Calculated properties

DFT (r2SCAN) predicts that hexagonal lithium borocarbide (#194) has a density ρ of 2.16 g/cm^3, a decomposition energy ΔE_d (compound minus competing phases) of 10 meV atom⁻¹ and an energy of cohesion of 5.57 eV per atom.

r²SCAN+rVV10 predicts that tetragonal NaInTe2 (#122) has a density ρ of 4.39 g/cm^3 and an energy of cohesion of 2.90 eV per atom.

r²SCAN+rVV10 predicts that hexagonal Sc2CS (#194) has a density ρ of 3.65 g/cm^3, an energy of cohesion of 6.38 eV per atom and a DOS at the Fermi level of 0.02 per eV per atom.

DFT (r2SCAN) gives monoclinic CsGeBr2F (#8) a density ρ of 3.85 g/cm^3, a decomposition energy ΔE_d (compound minus competing phases) of 54 meV atom⁻¹ and an energy of cohesion of 3.30 eV per atom.

DFT (r2SCAN) predicts that monoclinic Bi2MgHgS5 (#12) has a density ρ of 6.11 g/cm^3, a decomposition energy ΔE_d (compound minus competing phases) of 36 meV atom⁻¹ and an energy of cohesion of 3.03 eV per atom.

r²SCAN+rVV10 gives Ag2Ba3O5Br (P4/mmm) a density ρ of 6.19 g/cm^3, an energy of cohesion of 4.39 eV per atom and a DOS at the Fermi level of 0.14 per eV per atom.

r²SCAN+rVV10 predicts that tetragonal TaWS (#129) has a density ρ of 13.34 g/cm^3, a decomposition energy ΔE_d (compound minus competing phases) of 227 meV atom⁻¹, an energy of cohesion of 7.11 eV per atom and a DOS at the Fermi level of 0.66 per eV per atom.

DFT-PBE predicts that marcasite-type iron diphosphide has a density ρ of 5.13 g/cm^3, a decomposition energy ΔE_d (compound minus competing phases) of -59 meV atom⁻¹ and an energy of cohesion of 4.53 eV per atom. When it is measured, the density is 5.12 g/cm³ (X-ray).

DFT (r2SCAN) gives LiBa4B3N6 (Im-3m) a density ρ of 4.61 g/cm^3, a decomposition energy ΔE_d (compound minus competing phases) of 14 meV atom⁻¹ and an energy of cohesion of 5.25 eV per atom. Experimentally, LiBa4B3N6 (Im-3m) has a density of 4.564 g/cm³ (cubic, X-ray density).

DFT (r2SCAN) predicts that tetragonal Fe6NiAs (#139) has a density ρ of 8.04 g/cm^3, an energy of cohesion of 4.45 eV per atom and a DOS at the Fermi level of 0.576 per eV per atom.

DFT-PBE predicts that orthorhombic Pd6Pt2Se (#65) has a density ρ of 12.67 g/cm^3, a decomposition energy ΔE_d (compound minus competing phases) of 32 meV atom⁻¹, an energy of cohesion of 4.07 eV per atom and a DOS at the Fermi level of 1.28 per eV per atom.

r²SCAN+D4 predicts that rhombohedral (Se3S3)(Cl2)3 (#146) has a density ρ of 2.43 g/cm^3 and a decomposition energy ΔE_d (compound minus competing phases) of 281 meV atom⁻¹.

DFT (r2SCAN) gives filled skutterudite NpFe4P12 a density ρ of 5.95 g/cm^3, a decomposition energy ΔE_d (compound minus competing phases) of -47 meV atom⁻¹ and an energy of cohesion of 4.31 eV per atom.

DFT (r2SCAN) predicts that tetragonal Ag2GaBS4 (#82) has a density ρ of 4.69 g/cm^3 and a decomposition energy ΔE_d (compound minus competing phases) of 13 meV atom⁻¹.

DFT (r2SCAN) gives rhombohedral CaLu2Ag2S5 (#160) a density ρ of 5.63 g/cm^3, a decomposition energy ΔE_d (compound minus competing phases) of 22 meV atom⁻¹ and an energy of cohesion of 4.80 eV per atom.

DFT (r2SCAN) predicts that orthorhombic Zn2SnGeN4 (#31) has a density ρ of 6.36 g/cm^3, a decomposition energy ΔE_d (compound minus competing phases) of 11 meV atom⁻¹ and an energy of cohesion of 3.86 eV per atom.

DFT (r2SCAN) gives CsHgBr (P63/mmc) a density ρ of 5.63 g/cm^3, a decomposition energy ΔE_d (compound minus competing phases) of 78 meV atom⁻¹ and an energy of cohesion of 2.10 eV per atom.

r²SCAN+U predicts that orthorhombic Ba3Ti2Tc2O11 (#35) has a density ρ of 6.35 g/cm^3 and a decomposition energy ΔE_d (compound minus competing phases) of 33 meV atom⁻¹.

PBE+U gives tetragonal lithium iron(III) oxide (#122) a density ρ of 3.47 g/cm^3. Measurements on LiFeO2 (cubic, Fm-3m) find a density of 4.368 g/cm³ (single crystal).

DFT (r2SCAN) predicts that LiSr2Cd (Fm-3m) has a density ρ of 3.52 g/cm^3, a decomposition energy ΔE_d (compound minus competing phases) of 11 meV atom⁻¹, an energy of cohesion of 1.73 eV per atom and a DOS at the Fermi level of 0.94 per eV per atom.

DFT (r2SCAN) gives tetragonal CrMnAs (#129) a density ρ of 5.69 g/cm^3 and an energy of cohesion of 3.44 eV per atom.

DFT (r2SCAN) predicts that tetragonal KCo2P2 (#139) has a density ρ of 4.15 g/cm^3, a decomposition energy ΔE_d (compound minus competing phases) of -84 meV atom⁻¹, an energy of cohesion of 4.00 eV per atom and a DOS at the Fermi level of 0.34 per eV per atom.

DFT-PBE predicts that tetragonal Ca2AuBi (#123) has a density ρ of 7.34 g/cm^3, a decomposition energy ΔE_d (compound minus competing phases) of 58 meV atom⁻¹, an energy of cohesion of 3.13 eV per atom and a DOS at the Fermi level of 0.42 per eV per atom.

DFT-PBE gives orthorhombic triphosphorus pentanitride (#44) a density ρ of 3.28 g/cm^3, a decomposition energy ΔE_d (compound minus competing phases) of 203 meV atom⁻¹ and an energy of cohesion of 4.66 eV per atom. In the lab, it shows a density of 3.65 g/cm³ (γ).